transition-state theory on rev-vdW-DF2//r2SCAN+rVV10 gives bis(ethylcyclopentadienyl)ruthenium adsorbed on a full inhibitor layer of acetylacetone (enol) (bound by Hacac → C5H7O2* + ½ H2; 2.5 per nm²), less one molecule per cell, on bare Ru(0001) (1.57 nm² cell, gas at 10 Pa) (remark: not checked against measurements; with estimated vibrations) a log₁₀ of the equilibrium fractional surface coverage of the undissociated molecule at 250 °C, reactions excluded of -6.3.